Simulation summary

[r²SCAN+U] triclinic Cu2MnZr8(PO4)12 in P-1: quadrupole coupling size (Mn) = 27.1 MHz, highest NQR line (Mn) = 8.11 MHz
[r²SCAN+rVV10] monoclinic C2H3N5O2 in P21/c: hole mass (at 4° from c) = 16 m_e, hole mass (along b) = 22 m_e, hole mass (at 4° from the normal to the bc plane) = 40 m_e
[DFT (r2SCAN)] tetragonal YRh2Si2 in I4/mmm: electrons per atom (filled shells, Y 4d) = 2.1, band centre from the Fermi level (filled shells, Y 4d) = -2.94 eV, electrons per atom (filled shells, Rh 4d) = 8.4, band centre from the Fermi level (filled shells, Rh 4d) = -3.48 eV, electrons per atom (filled shells, Si 3p) = 2.8, band centre from the Fermi level (filled shells, Si 3p) = -4.05 eV
[r²SCAN+U+rVV10 shifted to the HSE06 gap] triclinic Co(H3PO4)2(H2PO4)2 in P-1: refractive index at 589 nm (at 34° from c) = 1.55, refractive index at 589 nm (at 23° from b) = 1.59, refractive index at 589 nm (at 30° from a) = 1.60
[r²SCAN+rVV10] triclinic C24H30B2N2O2 in P-1: mean Bader charge (C) = 0.04 e, mean Bader charge (H) = 0.02 e, mean Bader charge (B) = 2.14 e, mean Bader charge (O) = -1.36 e, mean Bader charge (N) = -1.47 e
[hybrid DFT (HSE06)] triclinic Al2O3 (alumina) in P1: computed least direct gap = 6.13 eV, computed band gap with spin-orbit coupling = 6.13 eV [experiment: Al2O3 (sapphire, R-3c): band gap = 9.0 eV (300 K); Al2O3 (α, R-3c): band gap = 8.7 eV (single crystal)]
[hybrid DFT (HSE06)] monoclinic Li3Cu2FeO6 in C2/m: sizes of the largest moments within atomic spheres (Fe) = 4.03 μB, sizes of the largest moments within atomic spheres (Cu) = 1.07 μB, sizes of the largest moments within atomic spheres (O) = 0.47 μB
[DFT (r2SCAN)] rhombohedral Zr3Fe7ZnAl in R3m: nearest neighbours (Fe–Fe) = 2.43 Å, nearest neighbours (Fe–Zn) = 2.53 Å, nearest neighbours (Zr–Fe) = 2.82 Å, nearest neighbours (Fe–Al) = 2.85 Å, nearest neighbours (Zr–Zn) = 2.91 Å
[DFT (r2SCAN)] rhombohedral CsPd2Hg in R-3m: permittivity at 633 nm (ε1) = -0.73, permittivity at 633 nm (ε2) = 7.3
[DFT (r2SCAN)] monoclinic Mo5Cr11 in Pm: net magnetic moment = 0.01 μB per atom
[DFT (r2SCAN)] LiPrSn in P63mc: mean Bader basin volume (Li) = 3.8 Å³, mean Bader basin volume (Pr) = 25.0 Å³, mean Bader basin volume (Sn) = 48.6 Å³
[DFT (r2SCAN)] SrRh4As12 in Im-3 (remark: metallic, and in good metals electrons carry most of the heat): electronic thermal conductivity by Wiedemann Franz at 300 K = 4.8 W/(m K), bulk over shear modulus = 1.77, longitudinal sound speed = 5.34 km/s, transverse sound speed = 3.03 km/s, mean sound speed = 3.37 km/s, Debye temperature = 378 K, minimum lattice thermal conductivity = 0.90 W/(m K)
[r²SCAN+U] monoclinic BiCu2RuO6 in C2/c: electrons per atom (filled shells, Ru 4d) = 5.5, band centre from the valence band top (filled shells, Ru 4d) = -4.44 eV, electrons per atom (filled shells, O 2p) = 5.0, band centre from the valence band top (filled shells, O 2p) = -3.58 eV
[hybrid DFT (HSE06)] monoclinic Tl2ThSe3 in C2/m: computed least direct gap = 2.61 eV, computed band gap with spin-orbit coupling = 2.14 eV, computed least direct gap with spin-orbit coupling = 2.39 eV
[r²SCAN+U] triclinic Cs2TlV3F12 in P-1: hole mass (at 8° from b) = 11 m_e, hole mass (at 25° from [1−10]) = 20 m_e
[r²SCAN+rVV10] HgCdI4 in P-4m2: electron density of states mass = 0.27 m_e, effective density of conduction states at 300 K = 3.6e+18 per cm³, distance to the next conduction band = 1.30 eV, hole mass = 1.2 m_e, hole density of states mass = 2.5 m_e, effective density of valence states at 300 K = 9.7e+19 per cm³